Simulation summary

crystal & system & theory & remark & S–T gap E_triplet − E_singlet (without ZPVE) [eV] \\
\hline
gaseous CoCp(CO)(SMe2) & name: carbonyl(cyclopentadienyl)(dimethyl sulfide)cobalt & ωB97M-V//ωB97X-D3(BJ) & a ground state's spin is unsure & 0.11 \\
gaseous VCl3(NHtBu)⁺ & singlet, cation of: (tert-butylamido)trichlorovanadium & PBE0-D3(BJ)//ωB97X-D3(BJ) & the ion is at best metastable & 0.62 \\